Calculated properties

| Formula | Symmetry | Method | Remark | Energy of mixing ΔE_mix (reference states: Cs2NaTaSe4 and Cs2NaTaTe4, both in space group I-42m) [meV/atom] |
|---|---|---|---|---|
| Cs2NaTaTe3Se | Cm | HSE06 hybrid DFT | doubtful: it includes the strain energy of another functional's geometry | -2.502 |